Simulation summary

When AsNbO$_4$ in Cmcm, orthorhombic is calculated with r2SCAN+rVV10 (remark: doubtful: it includes the strain energy of another functional's geometry), the ΔH$_f$ is -2.15 eV atom⁻¹.
We ran r2SCAN on ZnCdGaIn$_3$O$_8$ in R3m, rhombohedral and found that its ΔH$_f$ is -1.75 eV atom⁻¹.
We ran LDA on Fe$_4$CoPd in Pm, monoclinic (remark: doubtful: it includes the strain energy of another functional's geometry) and found that its ΔH$_f$ is 0.10 eV atom⁻¹.
When Ga$_5$AlSb$_6$ in R3, rhombohedral is calculated with r2SCAN (remark: doubtful: it includes the strain energy of another functional's geometry), the ΔH$_f$ is -0.22 eV atom⁻¹.